Computed values

rev-vdW-DF2 run on CoAuSn4 [C2/m] finished: D_calc = 9.097 g cm⁻³, mean nearest-neighbour distance = 2.797 Å, cell parameter a = 12.80 Å, b-axis lattice constant = 3.111 Å, unit-cell parameter c = 6.961 Å, angle between the a and c axes of the conventional cell = 105.8 °
PBE+U run on Mg16Eu2Pt7 [Cmmm] finished: magnetization M = 0.57 μB per atom
rSCAN run on NiW [P4/mmm] finished: density of states within about 0.2 eV of the Fermi energy = 0.849 states/eV per atom
PET-OMat-S (machine-learned potential) run on LiAuTe [Cmcm] (remark: doubtful) finished: bulk modulus = 40 GPa
MACE-MPA-0 (machine-learned potential) run on PbGe2SiTe5 [Cm] (remark: without LO-TO splitting) finished: top zone-centre optical mode = 241 cm⁻¹
r2SCAN run on CuAu-I ordered InGaAs2 [P-4m2], biaxial ε_∥ = -1.5%, (001) plane finished: theoretical energy band gap = 0.34 eV [measured: unstrained Ga0.5In0.5As (alloy, F-43m): band gap 0.81 eV]
PET-OMAD-S (machine-learned potential) run on TaVO5 [P21/m], biaxial ε_∥ = -1%, (100) plane finished: E(ε) − E(0) = 3.168 meV/atom, average in-plane stress (σ_xx + σ_yy)/2 (tensile > 0) = -4.046 GPa
HSE06@PBE run on Zn7CdS8 [P3m1], on the lattice of MgZn7S8 finished: theoretical energy band gap = 3.05 eV
PBE run on Zr6MnTe2 [P-62m], +3% biaxial strain in the (10-10) plane, other dimensions held finished: density of states within about 0.2 eV of the Fermi energy = 0.819 states/eV per atom, spin polarisation of the electronic states near the Fermi level = -11.63 %, highest spin magnetic moment among all atomic sites = 1.790 Bohr magnetons, E(ε) − E(0) = 26.48 meV/atom, average in-plane stress (σ_xx + σ_yy)/2 (tensile > 0) = 6.142 GPa
PBE run on Al4AsPSb2 [P1] finished: D_calc = 3.664 g cm⁻³, mean nearest-neighbour distance = 2.495 Å, cell parameter a = 7.240 Å, b-axis lattice constant = 7.245 Å, unit-cell parameter c = 9.365 Å
PBEsol run on CrB-type NiB, [001] axis strained by +1.5%, remaining dimensions unchanged finished: density of states within about 0.2 eV of the Fermi energy = 0.288 states/eV per atom, mean Fermi velocity ⟨v_F⟩ = 4.772 10⁵ m/s, E(ε) − E(0) = 2.326 meV/atom, axial stress under uniaxial loading (tensile positive) = 6.288 GPa
r2SCAN run on InGa2As3 [P3m1] finished: cell parameter a = 4.110 Å, unit-cell parameter c = 10.11 Å, D_calc = 5.379 g cm⁻³, mean nearest-neighbour distance = 2.480 Å
PW91 run on ScTeI, 2D form finished: directionally averaged hole effective mass (harmonic mean) = 0.422 m₀, average in-plane Young's modulus of the sheet = 36.48 N/m
PBEsol run on KLaZrNbO6 [F-43m] finished: density of states within about 0.2 eV of the Fermi energy = 0.240 states/eV per atom
SevenNet-0+D3(BJ) (machine-learned potential) run on InGaSeTe [R3m] finished: formation enthalpy = -0.36 eV/atom
PET-OMat-S (machine-learned potential) run on AgRu3 [Pm-3m] finished: longitudinal wave velocity of the polycrystalline aggregate = 5.592 km/s, polycrystalline shear wave velocity = 2.911 km/s, Debye temperature derived from elastic moduli = 396.6 K
PBEsol run on SrCd2CO [P3m1] finished: formation enthalpy = -0.27 eV/atom
r2SCAN run on Pb3Sn3STe5 [Pmmm] finished: formation enthalpy = -0.38 eV/atom
r2SCAN run on AgCuAl [C2/m], biaxial ε_∥ = +1.5%, (001) plane finished: density of states within about 0.2 eV of the Fermi energy = 0.228 states/eV per atom, average in-plane stress (σ_xx + σ_yy)/2 (tensile > 0) = 0.702 GPa
LDA run on Mn6PtNiN2 [P4/mmm] finished: density of states within about 0.2 eV of the Fermi energy = 1.158 states/eV per atom
PBE+D3(BJ) run on VSnS3Se [P3m1] finished: cell parameter a = 3.503 Å, unit-cell parameter c = 11.60 Å, D_calc = 4.645 g cm⁻³, mean nearest-neighbour distance = 2.488 Å
AM05 run on PbTi2HfO6 [R32] finished: density of states within about 0.2 eV of the Fermi energy = 0.502 states/eV per atom, spin polarisation of the electronic states near the Fermi level = 31.59 %, highest spin magnetic moment among all atomic sites = 0.551 Bohr magnetons
PBE run on HfZrO4 [P-4m2], biaxial ε_∥ = +3%, (001) plane finished: theoretical energy band gap = 3.68 eV
MACE-MPA-0 (machine-learned potential) run on W5N6 [P63/mcm] (remark: without LO-TO splitting) finished: top zone-centre optical mode = 462 cm⁻¹